Calculated properties

wurtzite zinc(II) oxide (No. 186), P substitutional on O, spin magnetic moments of 0 and 1 μB in charge states +1 and 0, respectively by HSE06 (remark: one charge is never the lowest (negative U)) → donor level (1+/0) above E$_v$ 1.26 eV, donor level (1+/0) below E$_c$ 1.29 eV
single Co atom inserted into an amorphous SiCN:H network with 21 at.% H, ground-state site in each structural model, averaged over models by HSE06 on r2SCAN geometries (remark: not checked against measurements; the glass is a bond-switching model; the guest binds to a flaw of the glass in some cells) → double donor level (2+/1+) above E$_v$ 0.74 eV, donor level (1+/0) above E$_v$ 1.94 eV, acceptor level (0/1−) above E$_v$ 2.36 eV
alpha-aluminium oxide, C substitutional on O, spin magnetic moments of 1 and 0 μB in charge states +5 and +4, respectively, metastable in charge state +4 by r2SCAN (remark: it has rearranged away from the named sites; one charge is never the lowest (negative U); the same atoms are lower as another defect; an unsure charge correction; one charge would lose its carrier to a band; this method missed its lab check) → transition level (5+/4+) above E$_v$ -0.17 eV, transition level (5+/4+) below E$_c$ 7.32 eV
rhombohedral barium titanium oxide, P interstitial defect by HSE06 (remark: a lower state may be missing; an unsure finite-size correction; the host's gap is unsure; this method missed its lab check) → transition level (5+/3+) above E$_v$ 1.88 eV, transition level (5+/3+) below E$_c$ 2.28 eV
zincblende cadmium telluride (No. 216), Re substitutional on Cd by DD-RSH-CAM (remark: spin-orbit coupling matters here, and is left out; less sure for a partly filled d or f shell; a charge may not be stable) → double donor level (2+/1+) above E$_v$ 0.26 eV, double donor level (2+/1+) below E$_c$ 1.71 eV
anatase titania (No. 141), Cr substitutional on Ti, spin magnetic moments of 2 and 1 μB in charge states +2 and +1, respectively by HSE06 (remark: the same atoms are lower as another defect; the spin is unsure; the host itself traps this carrier about as well) → double donor level (2+/1+) above E$_v$ 0.72 eV, double donor level (2+/1+) below E$_c$ 2.95 eV
rhombohedral perovskite lanthanum aluminum oxide, B substitutional on O by r2SCAN with HSE06 band edges (remark: r2SCAN misplaces the host's 4f levels; the host's gap may be too narrow) → triple acceptor level (2−/3−) above E$_v$ 4.82 eV, triple acceptor level (2−/3−) below E$_c$ 0.50 eV
MgZnSe2 (P-4m2), interstitial Al, an ordered alloy by HSE06 (remark: a lower state may be missing; a charge may not be stable; the host's gap may be too narrow; this method missed its lab check) → donor level (1+/0) above E$_v$ 2.64 eV, donor level (1+/0) below E$_c$ 0.30 eV, acceptor level (0/1−) above E$_v$ 2.79 eV, acceptor level (0/1−) below E$_c$ 0.15 eV
HfZrO4 (P-1), interstitial Ar, an ordered alloy by r2SCAN with HSE06 band edges (remark: the carriers may be the host's own; a lower state may be missing; the host's gap may be too narrow; the carriers probably lie mostly on the host's atoms) → transition level (2+/0) above E$_v$ 1.58 eV, transition level (2+/0) below E$_c$ 3.80 eV
cubic ordered Ga$_{0.25}$Al$_{0.75}$P (No. 215), Sn substitutional on Ga, ordered phase of the alloy by HSE06 + a hydrogenic model with r2SCAN's band mass (remark: not converged with the cell's size; this method missed its lab check) → donor level (1+/0) above E$_v$ 2.16 eV, donor level (1+/0) below E$_c$ 0.15 eV
monoclinic ordered Sc$_{0.125}$Al$_{0.875}$N (No. 8), Nb substitutional on Al, ordered compound, not a random alloy, Wyckoff site 2a, 4 × N at d$_{avg}$ = 1.91 Å by HSE06 (remark: less sure for a partly filled d or f shell; the host's gap may be too narrow) → double donor level (2+/1+) above E$_v$ 2.83 eV, double donor level (2+/1+) below E$_c$ 2.52 eV, donor level (1+/0) above E$_v$ 3.50 eV, donor level (1+/0) below E$_c$ 1.85 eV, acceptor level (0/1−) above E$_v$ 4.74 eV, acceptor level (0/1−) below E$_c$ 0.61 eV
InGaZnO4 (P2/m), N on O's site next to Sn on In's site, with its cations ordered, on the In site with 6 O neighbours at a mean 2.19 Å and the O site with 1 Ga + 3 In neighbours at a mean 2.15 Å, net spin 1 μB at charge +1 and 0 μB at charge 0 by r2SCAN (remark: the pair isn't bound at some charges; this method missed its lab check) → donor level (1+/0) above E$_v$ 0.14 eV, donor level (1+/0) below E$_c$ 1.65 eV
monoclinic hafnium dioxide, Sr–Cu complex (Sr$_{Hf}$–Cu$_{i}$), energetically preferred configuration in each charge state by r2SCAN (remark: not checked against measurements) → donor level (1+/0) above E$_v$ 0.80 eV, shift per unit pressure of the (+1/0) defect level measured from the valence band edge, E$_T$ − E$_V$ 1 meV/GPa, pressure coefficient of E$_C$ − ε(+1/0) 5 meV/GPa
hexagonal La2O3 (P-3m1), Zr on La's site next to interstitial O, in its lowest form at each charge by r2SCAN (remark: not checked against measurements) → transition level (1+/1−) above E$_v$ 1.13 eV, shift per unit pressure of the (+1/-1) defect level measured from the valence band edge, E$_T$ − E$_V$ 12 meV/GPa, pressure coefficient of E$_C$ − ε(+1/-1) -10 meV/GPa
bixbyite indium sesquioxide, As substitutional on O, spin magnetic moments of 1 and 0 μB in charge states +2 and +1, respectively by HISS (remark: it has rearranged away from the named sites; one charge is never the lowest (negative U); this method missed its lab check) → double donor level (2+/1+) above E$_v$ 1.97 eV, double donor level (2+/1+) below E$_c$ 1.57 eV
wurtzite gallium(III) nitride (No. 186), Fe–vacancy complex (Fe$_{Ga}$–V$_{N}$), spin magnetic moments of 4 and 5 μB in charge states +2 and +1, respectively by DD-r2SCAN → double donor level (2+/1+) above E$_v$ 0.97 eV, double donor level (2+/1+) below E$_c$ 2.72 eV